[LAK on r2SCAN geometries] InGaZnO4 in a low-density amorphous state at 4.75 g/cm³, Ga atom (bonded to 4 O; 3.69 Å from the defect) at an O vacancy holding two H (charge 0; as two H on metals; the missing O was bonded to 2 In and 1 Zn; nearest metals In at 2.1 Å, In at 2.5 Å, Zn at 2.5 Å, Zn at 2.6 Å and Zn at 3.7 Å) (remark: such values missed their lab check; a learned potential made the glass): quadrupole coupling C_Q of ⁷¹Ga = 10.0 MHz
[r2SCAN with HSE06 band edges] monoclinic ordered In0.125Al0.875N (space group Cm), Fe_{Al} center, an ordered alloy, on the 2a site with 4 N neighbours at a mean 1.91 Å (remark: such peaks were too low in GaN; this method missed its lab check on levels): emission peak if radiative (hole capture at charge -1) = 2.75 eV